aminated m-HfO2(001) with 3.8 bridging NH2/nm² and 3.8 bridging OH/nm², N atom (in F2N; bonded to 2 F, and to N of the surface) of reacted NF3 (split into F2N (on N) and F (on Hf)), coverage 0.95 per nm² by HSE06 ΔSCF on r2SCAN+rVV10 geometries (remark: its lab check passed, but had no case like this; the surface is metastable, as it has a lower form; other products may be lower; less sure, as electrons probably drifted into a level that the hole pulls down) → core-level N 1s binding energy (from the vacuum level of the adsorbate-free surface, calibrated to one measured line) 410.37 eV
AlN(10-10) fully covered with Al-OH and N-H groups (one OH per top Al, one H per top N), N atom (bonded to 2 C and Hf; one of 4 alike) of intact adsorbed Hf(NMe2)4, coverage 1.08 per nm² by PBEsol ΔSCF on r2SCAN+rVV10 geometries (remark: its lab check passed, but had no case like this; the surface is metastable, as it has a lower form; at best metastable, as a reacted form is lower) → core-level N 1s binding energy (from the vacuum level of the adsorbate-free surface, calibrated to one measured line) 402.02 eV, core-level N 1s binding-energy shift (relative to the substrate's own line) 0.15 eV